We ran r2SCAN with spin–orbit coupling on valence-band holes in NdScO$_3$ (Pnma) and found that its Seebeck coefficient S at T = 900 K and doping concentration 1e+18 cm⁻³ is 848 μV/K, its Seebeck coefficient S at T = 900 K and doping concentration 1e+19 cm⁻³ is 650 μV/K, its Seebeck coefficient S at T = 900 K and doping concentration 1e+20 cm⁻³ is 452 μV/K and its Seebeck coefficient S at T = 900 K and doping concentration 1e+21 cm⁻³ is 256 μV/K.

When alpha-CoV$_2$O$_6$ (at 300 K) is calculated with r2SCAN+U, the upper cut-off frequency enclosing 50% of the integrated spectral thermal conductivity κ(ω) is 93 cm-1 and the upper cut-off frequency enclosing 90% of the integrated spectral thermal conductivity κ(ω) is 519 cm-1.

We ran HSE06 with spin–orbit coupling on valence-band holes in CaBi$_2$B$_4$O$_{10}$ (P$\bar{1}$) and found that its Seebeck coefficient S at T = 900 K and doping concentration 1e+18 cm⁻³ is 750 μV/K, its Seebeck coefficient S at T = 900 K and doping concentration 1e+19 cm⁻³ is 551 μV/K, its Seebeck coefficient S at T = 900 K and doping concentration 1e+20 cm⁻³ is 352 μV/K and its Seebeck coefficient S at T = 900 K and doping concentration 1e+21 cm⁻³ is 146 μV/K.

When CaZnOSe (P6$_3$mc) is calculated with r2SCAN meta-GGA, the max. longitudinal piezo coefficient e is 0.60 C/m², the largest longitudinal piezoelectric charge coefficient is 7.8 pC/N, the max. piezo charge constant d (shear mode) is 16.9 pC/N, the magnitude of d$_h$ is 2.9 pC/N, the piezoelectric voltage constant g$_{33}$ maximized over crystal orientation is 71.2 mV m/N and the highest thickness coupling coefficient k_t² is 3.1 %.